formula	space group	system	theory	remark	result
MoOCl⁺ + Cl + 2e⁻ channel in electron ionization of gaseous MoOCl$_{2}$	-	-	PBE0-D3(BJ)//ωB97X-D3(BJ)	not checked against measurements	thermodynamic energy threshold E$_{thr}$ at 0 K 12.70 eV
RuAl(110) (clean surface)	-	surface Al atom (bonded to 6 Ru and 3 Al, and to Cl of the adsorbate; level with the adsorbate-free surface's top heavy atom; one of 2 alike) beside reacted GeCl4 (split into ClGe (on Ru) and 3 × Cl (on Al and Ru)), coverage 1.00 per nm²	r²SCAN ΔSCF on r²SCAN+rVV10 geometries	its lab check passed, but had no case like this; other products may be lower	Al 2p3/2 relative binding energy (substrate line set to zero) 0.71 eV; Al 2p3/2 initial-state shift vs. the substrate line 0.82 eV; relaxation contribution to the Al 2p3/2 chemical shift with respect to the substrate peak -0.11 eV
adsorbed SiH$_{4}$ on tetragonal MoSi$_{2}$(112) (Si termination, 19.4 Mo/nm² preadsorbed)	-	1.24 nm² cell	RPBE//rev-vdW-DF2	the same calculation in rev-vdW-DF2 missed its lab check on clean surfaces; the surface itself rearranges; it may split as it lands	adsorption energy ΔE$_{ads}$ (exothermic negative) -1.99 eV
(111) surface of silicon with one H atop every top-layer Si atom	-	etch step (*Si)GeBr3 + HF(g) → *SiH + GeBr3F(g) (HF breaking the last Ge-Si back bond), 1.15 nm² cell	transition-state theory on RPBE//r²SCAN+rVV10	r2SCAN+rVV10 missed its lab check on barriers; a lower path may exist	log10 r (r in s⁻¹ per free site) from the gas phase at 1 Torr, 25 °C -33.6; log10 r (r in s⁻¹ per free site) from the gas phase at 1 Torr, 250 °C -18.0; log10 r (r in s⁻¹ per free site) from the gas phase at 1 Torr, 600 °C -9.5
underdense amorphous InGaZnO$_{4}$ of density 5.24 g/cm³	-	O atom (bonded to 1 In, 1 Ga and 1 Zn at 1.80 to 2.09 Å), defect-free, quenched sample 6	HSE06 on r²SCAN geometries	such values missed their lab check; a learned potential made the glass; the sign means little, as η is near 1	C_Q (e²qQ/h) of ¹⁷O 4.80 MHz
2H-tungsten diselenide	-	substitutional boron on the selenium site	r²SCAN+rVV10	-	net atomic charge of B from Bader analysis, defect charge state 0 -0.48 e; net atomic charge of B from Bader analysis, defect charge state -1 -0.48 e
gas-phase reaction Hf(CH3O)(MeCp)2(CH3) + SiH3OH → Hf(OSiH3)(CH3O)(MeCp)(CH3) + MeCpH	-	second reactant: a molecular model of a lone silanol, in its smallest model; surface modeled: silica; MeCpH: 1-methylcyclopentadiene	ωB97X-D3(BJ)	-	reaction entropy change ΔS at 298 K and a pressure of 1 bar 45.9 J/(mol K); change in zero-point energy on reaction -4.5 kJ mol⁻¹
gas-phase dissociative ionization e⁻ + Ir(iPr-amd)(CO) → Ir(iPr-amd)⁺ + CO + 2 e⁻	-	iPr-amd: N,N'-diisopropylacetamidinato	ωB97M-V//ωB97X-D3(BJ)	not checked against measurements; far from the other functionals	thermodynamic energy threshold E$_{thr}$ at 0 K 8.82 eV
single W adatom on the Cu(100) surface alloy with 25 at.% Sn in the outermost layer	-	-	r²SCAN+rVV10	the adatom is metastable, as it's lower once it enters or rearranges the surface; the added element's arrangement is assumed	closest Cu separation at the energetically most favourable adsorption site 2.47 angstrom; height h at the preferred adsorption site, above the top atom of the clean surface 1.34 angstrom; q$_{Bader}$ at the most stable adsorption site 0.23 e; unsigned Hirshfeld spin moment of the adatom in its ground-state adsorption site 3.39 Bohr magnetons
a-In–Ga–Zn–O with cation ratio In:Ga:Zn = 5:1:6	-	Zn atom (bonded to 4 O; 2.52 Å from the defect) at an O vacancy (charge +2; the missing O was bonded to 2 In and 2 Zn; nearest metals Zn at 2.3 Å, In at 2.4 Å, Zn at 2.5 Å, In at 2.6 Å and Zn at 3.0 Å)	r2SCAN	not checked against measurements; a learned potential made the glass; without the cell's charged background, about 0.2 eV higher per unit of positive charge; with the core hole its sign may differ	ΔE$_{B}$(Zn 1s, initial state) with respect to the pristine-film Zn average 0.42 eV; initial-state Zn 1s core-level binding energy shift relative to the same atom in the defect-free structure 0.43 eV
the reactant complex of the gas-phase reaction WCl5 + HOSiH2OSiH2OH → W(OSiH2OSiH2OH)Cl4 + HCl	-	doublet; second reactant: a molecular model of a pair of neighbouring silanols; surface modeled: silica	ωB97X-D3(BJ)	-	W–Cl distance (bond broken in the reaction) 2.32 angstrom; Mayer bond order of the reaction's scissile W–Cl bond 1.03; H–O distance (bond broken in the reaction) 0.99 angstrom; Mayer bond order of the reaction's scissile H–O bond 0.83; r_W–O (bond formed during the reaction) 2.15 angstrom; Mayer bond order of the W–O bond formed in the reaction 0.42
Ga(CH3)3 on bare Ni(111)	-	coverage 1.20 per nm², reacted: split into GaCH3 (on Ni) and 2 × CH3 (on Ni), 2 Ga-C bonds opened	rev-vdW-DF2	-	shortest Ga_ads–Ni_surf bond distance 2.35 angstrom
gaseous TeH(CF3)	-	name: hydrido(trifluoromethyl)tellurium	binary-encounter-Bethe (BEB) theory on Hartree-Fock orbitals with an ωB97M-V threshold	not checked against measurements	k$_{ion}$ (Maxwellian electrons, k$_{BT}$ = 2 eV) 3e-16 m³/s; k$_{ion}$ (Maxwellian electrons, k$_{BT}$ = 3 eV) 2.1e-15 m³/s; k$_{ion}$ (Maxwellian electrons, k$_{BT}$ = 5 eV) 1.2e-14 m³/s; k$_{ion}$ (Maxwellian electrons, k$_{BT}$ = 10 eV) 5.8e-14 m³/s
the gas-phase reaction PbI2 → PbI + I	-	-	PBE0-D3(BJ)	-	Pb-L bond length in the reactant (L = leaving ligand, bound through I) 2.804 angstrom; Wiberg-Mayer bond order to the leaving group (total) 1.08; relaxed force constant of the cleaved bond, before cleavage 124 N/m; sum of Bader atomic charges over the leaving ligand in the reactant -0.45 e; D$_{e}$ (frozen fragment geometries) 298 kJ mol⁻¹
rhodium aluminide (RhAl)	Pm$\bar{3}$m, no. 221	random substitution of rhodium by fluorine, 2.8 per 100 lattice sites, or 6% of the Rh sites	PBEsol	many defects may have changed form on relaxing	RMS atomic displacement from lattice sites 0.14 angstrom; largest principal strain against the perfect crystal at equal volume (in any cell, uncertain by up to 2 points) 0.4 %
β-Si3N4(0001) with 6.0 OH and 6.0 NH per nm², carrying the product of O-H* + MoF6 → O-MoF5* + HF	-	reaction MoF5* + H2 → MoHF4* + HF, 1.50 nm² cell, gas at 10 Pa	transition-state theory on optB88-vdW//r²SCAN+rVV10	not checked against measurements; the slab has a lower form	log10(r$_{net}$ / s⁻¹) per site at 150 °C, competing reactions neglected -15.5; log10(r$_{net}$ / s⁻¹) per site at 250 °C, competing reactions neglected -12.1; log10(r$_{net}$ / s⁻¹) per site at 350 °C, competing reactions neglected -9.8; log10(r$_{net}$ / s⁻¹) per site at 450 °C, competing reactions neglected -8.2
non-crystalline In-Ga oxide of metal composition In:Ga = 3:1	-	O atom (bonded to 4 In; 2.99 Å from the defect) at an O vacancy holding two H (charge +2; as one H on metal and a hydroxyl; the missing O was bonded to 2 In and 2 Ga; nearest metals Ga at 2.0 Å, In at 2.2 Å, Ga at 2.2 Å, In at 2.7 Å and Ga at 3.4 Å)	LAK on r²SCAN geometries	such values missed their lab check; a learned potential made the glass; the sign means little, as η is near 1	C_Q (e²qQ/h) of ¹⁷O 1.35 MHz
gas-phase abstraction Ni(EtCp)2 + OH → Ni(cyclo[C(CHCH3)CHCHCHCH])(EtCp) + H2O	-	-	transition-state theory with Eckart tunneling on r²SCAN-D4//ωB97X-D3(BJ)	not checked against measurements; overstated, as the saddle lies below the reactants	log₁₀ of the rate coefficient in cm³ molecule⁻¹ s⁻¹ at 100 °C in the high-pressure limit -9.3; log₁₀ of the rate coefficient in cm³ molecule⁻¹ s⁻¹ at 200 °C in the high-pressure limit -9.2; log₁₀ of the rate coefficient in cm³ molecule⁻¹ s⁻¹ at 300 °C in the high-pressure limit -9.2; log₁₀ of the rate coefficient in cm³ molecule⁻¹ s⁻¹ at 400 °C in the high-pressure limit -9.2
the gas-phase addition RuO4 + NH3 → RuO2(NH2O)(OH)	-	-	ωB97X-D3(BJ)	-	Hirshfeld atomic charge on ruthenium in reactant 1 1.07 e; r(H-N) for the reacting bond of reactant 2 1.01 angstrom; Mayer's bond order for the reacting hydrogen-nitrogen bond in the second-listed reactant 1.00
the gas-phase ion-pair formation e⁻ + GeHBr3 → GeBr3⁺ + H⁻ + e⁻	-	-	CCSD(T)//ωB97X-D3(BJ)	not checked against measurements	thermodynamic energy threshold E$_{thr}$ at 0 K 10.57 eV
zincite (zinc oxide)	-	substitutional chromium on the zinc site, with the pure elements as reservoirs	rev-vdW-DF2 with HSE06 band edges	not checked against measurements	formation energy for E$_{F}$ in the middle of the band gap -1.33 eV; thermodynamically stable charge state at E$_{F}$ = E$_{VBM}$ + E$_{g}$/2 2 e
the reaction W(N(CH3)2)2* → W(N(CH3)2)* + N(CH3)2* on Si-terminated tetragonal WSi2(112)	-	-	optB88-vdW//rev-vdW-DF2	the same calculation in rev-vdW-DF2 missed its lab check	activation barrier relative to the adsorbed reactant 0.37 eV
purple plague (AuAl$_{2}$)	Fm$\bar{3}$m, no. 225	interstitial nitrogen, most stable site, N next to 4 Al and 1 Au, N taken from N2 gas	r2SCAN	not checked against measurements	heat of solution without zero-point correction 1.36 eV; heat of solution with zero-point correction 1.36 eV
gas-phase reaction SiF(CH3)3 → SiF(CH2)(CH3) + CH4	-	-	r²SCAN+rVV10//PBE0-D3(BJ)	the same calculation in ωB97M-V missed its lab check on main-group barriers	activation enthalpy ΔH‡ at 298 K, one step 349.9 kJ mol⁻¹